First-principles data

Q: What does DFT-PBE give for SrAu5 in P6/mmm (+1.5% uniaxial strain along [0001])?
A: The calculated VBM–CBM gap is 0.00 eV.

Task: estimate the HSE06@PBE result for Cs2LiSbI6 in No. 225 (under biaxial strain of +0.75% in the (001) plane).
Answer: calculated VBM–CBM gap 2.21 eV